[r²SCAN+rVV10] Ti₂TeSe₆ (C2/m, No. 12): total DOS at the Fermi energy calculated with SOC = 0.017 per eV per atom
[r2SCAN] LaZrPd₂ (P4/mmm, No. 123): ΔHf = -0.68 eV/atom
[r²SCAN+rVV10] C16H16N2OS (P-1): C 2p orbital occupancy per atom = 2.8, mean energy of the filled carbon 2p states measured from the valence band edge = -4.76 eV, H 1s orbital occupancy per atom = 0.6, mean energy of the filled hydrogen 1s states measured from the valence band edge = -5.52 eV, O 2p orbital occupancy per atom = 4.6, mean energy of the filled oxygen 2p states measured from the valence band edge = -3.75 eV
[r2SCAN] EuAuAs (P6₃/mmc, No. 194): reflectance at 450 nm = 46 %, reflectance at 550 nm = 46 %, reflectance at 633 nm = 43 %, reflectance at 650 nm = 42 %
[r2SCAN] CuNiTe (F4̄3m, No. 216): Cu 3d orbital occupancy per atom = 9.8, normalized first moment of the occupied Cu 3d projected density of states about EF = -2.65 eV, Ni 3d orbital occupancy per atom = 9.0, normalized first moment of the occupied Ni 3d projected density of states about EF = -1.97 eV, Te 5s orbital occupancy per atom = 1.8, normalized first moment of the occupied Te 5s projected density of states about EF = -12.68 eV
[r2SCAN] AgAu5 (Amm2): avg. Bader charge (Ag) = 0.26 e, avg. Bader charge (Au) = -0.05 e
[r2SCAN] LaRh₅SnP₂ (P4/mmm, No. 123): small-sphere absorption in water over the 400–700 nm range = 16 μm²/μm³, small-sphere absorption in water over the 700–1350 nm range = 5.7 μm²/μm³
[r²SCAN+rVV10] PdTe₂Se (P1̄, No. 2): density of electronic states at εF = 0.31 per eV per atom
[r²SCAN+rVV10] ordered SrTe₀.₅S₀.₅ (R3̄m, No. 166): energy separation ΔE to the next valence band = 0.00 eV
[r2SCAN] CaZrS₃ (Pnma, No. 62): volume per atom = 20.9 Å3/atom
[r2SCAN] ZrNi4Ge2 (P42/mnm): ρλ along the worst axis = 15.6 ×10⁻¹⁶ Ω m²
[r²SCAN+U] Cs₂Pu₂F₇ (Cmmm, No. 65): volume per atom = 21.5 Å3/atom